According to r²SCAN+rVV10, a neutral Te atom on Si's site in clean silicon (001) 2×1 surface under an equibiaxial in-plane strain of +3.0% (2.51 nm² surface cell) (remark: its electronic state is in doubt) has an average length of the Te–host bonds in the third atomic layer, in the trough between dimer rows of 2.71 Å, a ⟨d(Te–host)⟩, layer 4, between dimer rows of 2.70 Å and a d_avg of the Te–host bonds with Te in atomic layer 6 of 2.66 Å.